Calculated properties

Formula & Case & Method & Remark & Lowest principal value of the elastic dipole tensor for q = +1, E$_{F}$ = E$_{VBM}$ (positive = expansive) [eV] & Elastic dipole P$_{mid}$ (intermediate eigenvalue, positive for outward expansion of the crystal), charge +1, E$_{F}$ = VBM [eV] & Highest elastic dipole principal value for the defect with charge +1, Fermi level at the top of the valence band (expansion positive) [eV] \\
\hline
4H-SiC & defect pair of substitutional B on the C site and substitutional O on the C site, in its lowest form at each charge & HSE06 hybrid DFT & not checked against measurements & 4.3 & 5.0 & 6.9 \\